First-principles data

* diamond cubic Si [Fd-3m], Sn on Si's site next to interstitial C, charge +1, spin 1/2, about Cs symmetry, nucleus: Sn with 4 Si at 2.55 to 2.70 Å, part of the defect, 3.88 Å from the atom with the most spin: DD-PBE0 on HSE06 geometries (remark: sensitive to the k-mesh) ∫(ρ↑ − ρ↓) dV over the atom's Voronoi cell 0.000 electrons
* α-quartz SiO$_{2}$, pair made of an oxygen interstitial and arsenic substituting for silicon (O$_{i}$–As$_{Si}$), charge 0, spin 1/2, about C1 symmetry, nucleus: Si with 4 O at 1.61 to 1.62 Å, 3.02 Å from the atom with the most spin: r2SCAN on HSE06 geometries ∫(ρ↑ − ρ↓) dV over the atom's Voronoi cell 0.000 electrons
* beta-Si$_{3}$N$_{4}$, carbon substituting for silicon (C$_{Si}$), charge -3, spin 1/2, about C1 symmetry, nucleus: Si with 4 N at 1.73 to 1.77 Å, 3.03 Å from the atom with the most spin: DD-PBE0 on HSE06 geometries (remark: this charge is never the stable one) ∫(ρ↑ − ρ↓) dV over the atom's Voronoi cell 0.023 electrons
* 4H-SiC, pair made of a nitrogen interstitial and a nitrogen interstitial (N$_{i}$–N$_{i}$), 4H polytype, charge -1, spin 1/2, about C1 symmetry, nucleus: Si with 4 C at 1.84 to 1.89 Å, 2.52 Å from the atom with the most spin: DD-PBE0 on HSE06 geometries (remark: this charge is never the stable one) ∫(ρ↑ − ρ↓) dV over the atom's Voronoi cell 0.042 electrons
* monoclinic HfO$_{2}$ [P2$_{1}$/c, no. 14], oxygen–hafnium divacancy (Va$_{O}$–Va$_{Hf}$), charge -3, spin 1/2, on the O site with 3 Hf at a mean 2.08 Å, about C1 symmetry, nucleus: Hf with 6 O at 2.04 to 2.24 Å, 3.38 Å from the atom with the most spin: PBEsol on HSE06 geometries ∫(ρ↑ − ρ↓) dV over the atom's Voronoi cell 0.273 electrons